Calculations on Fe₆TlGe [P4/mmm] with WC yield a magnetic moment of 1.72 μB/atom. Calculations on Ni₆PtPd [Fm3̄m] with r2SCAN yield a magnetic moment of 0.70 μB/atom.